DFT results

- clean (110) surface of tungsten, reaction Hf(NMe2)4 → C8H23HfN4* + H* (by C-H scission; Hf(NMe2)4 = tetrakis(dimethylamido)hafnium) at a full inhibitor layer of butanoic acid (bound by nPrCOOH → C4H7O* + O* + ½ H2; 4.0 per nm²), less one molecule per cell,, 1.48 nm² cell: r²SCAN+rVV10 Bader charge on the reacting W atom in the transition state 0.47 e, Bader charge on the reacting C atom in the transition state 0.59 e, Bader charge on the reacting H atom in the transition state -0.33 e